Computed values

| compound | space group | system | method | remark | result |
|---|---|---|---|---|---|
| beta′-Cu4Ti | - | - | PET-MAD-S 1.6 (machine-learned potential) | - | elastic constant C44 96.23 GPa; Poisson's ratio (Hill average) 0.312; longitudinal speed of sound in a polycrystal 5.313 km/s; transverse speed of sound in a polycrystal 2.776 km/s; elastic Debye temperature 400.5 K |
| rhombohedral AlLuGa2S6 | R3, No. 146 | - | HSE06 | - | formation energy -1.08 eV/atom |
| tetragonal Ga2CdZnZr8 | P422, No. 89 | - | HSE06 | - | density of states within about 0.4 eV of the Fermi level 0.755 states/eV per atom; shear modulus (Hill average) 46.20 GPa; Young's modulus (Hill average) 120.8 GPa; highest zone-centre vibration of the computed cell 276.9 cm⁻¹; energy of mixing from Zr4ZnGa and Zr4CdGa in the I422 structure 1.005 meV/atom; Poisson's ratio (Hill average) 0.308 |
| orthorhombic Al2CoY | Cmcm, No. 63 | - | vdW-DF-cx | doubtful: it includes the strain energy of another functional's geometry | formation energy -0.55 eV/atom |
| ilmenite-type ZnTiO3 | R-3 | +2.25% uniaxial strain along [0001] | MS-B86bl | - | energy relative to the unstrained cell 3.920 meV/atom; uniaxial stress, positive in tension 4.982 GPa |
| Cs3KH4 | Pm-3m | - | HSE06 | - | formation energy -0.17 eV/atom |
| tetragonal NiIrFe | I4mm, No. 107 | - | LDA | - | net magnetic moment 0.87 μB/atom |
| orthorhombic Hg3MgS2Te2 | Amm2, No. 38 | - | r2SCANh | - | calculated band gap 0.58 eV |
| orthorhombic Al2InP3 | Imm2, No. 44 | +2.4% (001) biaxial strain | M05 | - | calculated band gap 3.05 eV |
| cubic GaAuYLi | F-43m, No. 216 | - | MACE-MPA-0 (machine-learned potential) | - | lowest optical phonon at the zone centre (negative if imaginary) 114.0 cm⁻¹ |
| LaZn2HgSi | I4mm | - | r2SCAN | - | formation energy -0.45 eV/atom |
| tetragonal GaAuHf4 | I422, No. 97 | - | revTPSS | - | calculated band gap 0.00 eV |
| hexagonal CdAu5 | P-62m, No. 189 | - | PET-MAD-S 1.6 (machine-learned potential) | - | bulk modulus 110 GPa |
| tetragonal PdSr2 | I4/mmm, No. 139 | - | PBEsol | - | bulk modulus 25 GPa |
| triclinic Sn3GeRuP4 | P1, No. 1 | - | PBEsol | doubtful | mean electronic relative permittivity 20.67; long-wavelength refractive index (mean over directions) 4.546 |
| tetragonal K2SbO3F | I4mm, No. 107 | - | SevenNet-0 (machine-learned potential) | - | volume 15.8 Å³/atom |